DFT results

SrO2 (Pa-3) / DFT-HSE06 / computed band gap: 5.2 eV
orthorhombic LaLu3O6 (lanthanum lutetium oxide) (Pmc21, orthorhombic) / DFT-PBE / computed band gap: 4.0 eV
SrTh2I6 (C2/m) / DFT-HSE06 / computed band gap: 0.8 eV
rhombohedral CsTmS2 (cesium thulium sulfide) (R-3m, rhombohedral) / DFT-HSE06 (remark: 4f levels left out) / computed band gap: 2.9 eV
tetragonal tungsten dioxydiiodide (WO2I2) (I4/mmm, tetragonal) / DFT-PBE / computed band gap: 0.0 eV
Al8C3N4 (R-3m) / DFT-r2SCAN / computed band gap: 0.0 eV
orthorhombic CsAu2As (cesium gold arsenide) (Imma, orthorhombic) / DFT-HSE06 / computed band gap: 1.9 eV
ZnMn2O3 (P-4m2) / DFT-r2SCAN / computed band gap: 0.4 eV
orthorhombic ordered BeBr0.5Cl1.5 (Pmn21, orthorhombic) / DFT-HSE06 / computed band gap: 7.1 eV
rhombohedral Sr3Nb2O8 (strontium niobium oxide) (R-3m, rhombohedral) / DFT-PBE / computed band gap: 4.3 eV
orthorhombic Li2MnGeO4 (Pmn21, orthorhombic) / DFT-HSE06 / computed band gap: 3.9 eV
trigonal IrTeBr (P3m1, trigonal) / DFT-HSE06 / computed band gap: 1.8 eV
hexagonal NaBaPdH3 (sodium barium palladium hydride) (P63/mmc, hexagonal) / r²SCANh / computed band gap: 2.4 eV
RbBe4As3 (P4/mmm) / DFT-HSE06 / computed band gap: 1.1 eV
monoclinic MnHAsO3 (P21, monoclinic) / r²SCAN+U / computed band gap: 3.9 eV
tetragonal Zr6Co2Cu intermetallic (I4/mcm, tetragonal), ISPIN = 1 / DFT-r2SCAN / computed band gap: 0.0 eV